α-cristobalite SiO2(101) surface with 4.9 single silanol groups per nm², band of the Si-O stretch of OH bonded to Si (mixed with the motion of the slab's own bonds; bend of OH bonded to Si; one mode per cell) at the reacting site before the step O-Hf(C5H5)(NMe2)(OH)* + H2O → O-Hf(C5H5)(OH)2* + HNMe2 (earlier: HfCp(NMe2)3 binds at O-H and loses NMe2 as HNMe2, then H2O replaces the grafted group's NMe2 with OH, releasing HNMe2), 1.6 nm² supercell
functional: rev-vdW-DF2
remark: such values missed their lab check in r2SCAN+rVV10
band position (harmonic approximation): 919 1/cm